## InGa3B2Sb6 (P3m1, no. 156)
PET-OMAD-S (machine-learned potential) results
shear modulus (Hill average): 27.99 GPa
Young's modulus (Hill average): 72.11 GPa
elastic constant C11: 89.18 GPa
elastic constant C12: 37.11 GPa
elastic constant C13: 32.98 GPa
elastic constant C33: 131.5 GPa

## Ga3PAs2 (Cm, no. 8), under uniaxial strain of +1.2% in the [001] direction
GFN1-xTB (tight binding) results
energy relative to the unstrained cell: 0.782 meV/atom
uniaxial stress, positive in tension: 0.899 GPa